r²SCAN run on InGaZnO₄ quenched into the amorphous state at 270 K ps⁻¹, O atom (neighbours Ga at 1.89 Å (which has 4 O), Zn at 2.06 Å (4 O), In at 2.27 Å (4 O), In at 2.45 Å (5 O); 2.45 Å from the defect) at an O vacancy (charge +1; the missing O was bonded to 3 In and 1 Ga; nearest metals In at 1.5 Å, In at 2.1 Å, In at 2.4 Å, Ga at 2.8 Å and In at 3.6 Å) (remark: a learned potential made the glass; this form is never the stable one in HSE06) finished: net s spin on the atom (in its PAW sphere) = 0.006 electrons, net p spin on the atom (in its PAW sphere) = 0.033 electrons